r²SCAN+rVV10 run on hydroxylated β-Ga₂O₃(010) (5.8 terminal OH/nm², 5.8 bridging OH/nm²), Ga atom (in GaHO; bonded to O, and to 4 O of the surface) of the adsorbed product of the step (O)2GaEt* + H2O → (O)2Ga(OH)* + C2H6 (earlier: GaEt3 binds at O-H and loses Et as C2H6, then the grafted group loses Et as C2H6 to another O-H), at a coverage of 0.73/nm² (remark: the product may have lower forms) finished: Ga–O bond length = 1.80 angstrom, minimum adsorbate–substrate bond length d(Ga–O) = 1.94 angstrom, longest adsorbate–surface Ga–O bond = 1.97 angstrom, height above the topmost non-hydrogen atom of the adsorbate-free surface = -0.4 angstrom